Simulation summary

* ScLu2AlO6 [C2/m]: MACE-MPA-0+D3(BJ) (machine-learned potential) enthalpy of formation -3.6 eV/atom
* AlGa3Sr2 [P-6m2, #187]: MACE-MPA-0 (machine-learned potential) average volume per atom 26 A^3/atom
* Mg2Ge2P3As [C2, #5]: HSE06 hybrid DFT average volume per atom 23 A^3/atom
* Ga2ZrLuLa [I-4m2, #119]: HSE06 hybrid DFT enthalpy of formation -0.5 eV/atom
* W2IrNi [Pmm2]: r2SCAN meta-GGA enthalpy of formation -0.1 eV/atom
* iridium monosilicide [P4/nmm, #129]: DFT (PBEsol) frequency of the lowest Γ-point optical mode (negative values denote imaginary frequencies) 87.77 cm-1
* ZrGeO4 [I-4m2]: PET-OMat-S+D3(BJ) (machine-learned potential) C44 34.70 GPa, Poisson's ratio from the Hill-averaged bulk and shear moduli 0.370, polycrystalline longitudinal elastic wave velocity v_l 6.937 km s⁻¹, v_t (polycrystal) 3.154 km s⁻¹, elastic Debye temperature θ_D 454.5 K
* Ti4CSb2P [P-3m1, #164]: DFT (PBEsol) average DOS within approximately ±0.2 eV of the Fermi level 0.646 states/eV per atom, Hill-averaged shear modulus G_H 48.03 GPa, polycrystalline Young's modulus (Hill) 129.1 GPa, C11 169.9 GPa, C12 135.7 GPa, C13 102.8 GPa
* Mg3Ag2In [P4/mmm]: SG4 average DOS within approximately ±0.2 eV of the Fermi level 0.279 states/eV per atom
* SrRaBr4 [R-3m, #166]: DFT (PBEsol) m_e* 0.30 m_0
* PbSi3C3Sn [Pm], on the lattice of GeSi3C3Sn: r2SCAN meta-GGA nearest-neighbor distance averaged over all atoms 1.961 Å, mean bond length between the Pb site and its 4 nearest neighbours 2.460 Å
* W2CoIr3 [R-3m]: DFT (PBEsol) (remark: not the ground state) enthalpy of formation 0.1 eV/atom
* KRb2CsH4 [Cmmm, #65]: PET-OMAD-S (machine-learned potential) average volume per atom 26 A^3/atom
* Nb3MoRu2 [Cmmm]: r2SCAN meta-GGA frequency of the lowest Γ-point optical mode (negative values denote imaginary frequencies) 118.0 cm-1
* NbZrSiC [P63mc, #186], at the lattice parameters of ZrNbAlC: HSE06 hybrid DFT average DOS within approximately ±0.2 eV of the Fermi level 0.329 states/eV per atom
* Mn2SrC2 [I4/mmm, #139]: MACE-MPA-0 (machine-learned potential) C44 23.87 GPa, Poisson's ratio from the Hill-averaged bulk and shear moduli 0.323, polycrystalline longitudinal elastic wave velocity v_l 5.726 km s⁻¹, v_t (polycrystal) 2.925 km s⁻¹, elastic Debye temperature θ_D 409.8 K
* V3Zn [P4/mmm]: DFT-LDA enthalpy of formation 0.0 eV/atom
* WTiSiGe3 [C2]: PET-OMAD-S (machine-learned potential) incompressibility 157 GPa
* GaMgPt2 [P4/mmm, #123], at the lattice parameters of Pt2AgGa: LAK average DOS within approximately ±0.2 eV of the Fermi level 0.226 states/eV per atom
* GaInAsSb [P-4m2, #115]: r2SCAN meta-GGA a 4.318 Å, lattice parameter c 12.31 Å, mass per unit volume 5.515 g cm⁻³, nearest-neighbor distance averaged over all atoms 2.606 Å
* Ni3Nb2 [Immm, #71], at the lattice parameters of Nb2Pt3: r2SCAN meta-GGA nearest-neighbor distance averaged over all atoms 2.685 Å, mean bond length between the Ni site and its 12 nearest neighbours 2.822 Å
* CdZnLa [P63/mmc, #194]: r2SCAN meta-GGA average volume per atom 25 A^3/atom
* MgCdSi2P4 [I-4]: DFT (PBEsol) direction-averaged hole mass m_h (harmonic mean) 0.346 m_0, Hill-averaged shear modulus G_H 36.34 GPa, polycrystalline Young's modulus (Hill) 94.63 GPa, C11 121.3 GPa, C12 59.14 GPa
* MgAgAs-type PtTiGe, +1.5% axial strain in the [110] direction: DFT (PBEsol) average volume per atom 17 A^3/atom